First-principles data

Ba2 S6 Ti1 V1 (space group P-3m1, No. 164) | r²SCAN shifted to the HSE06 gap | refractive index at 589 nm (across c) 2.75 | refractive index at 589 nm (along c) 2.74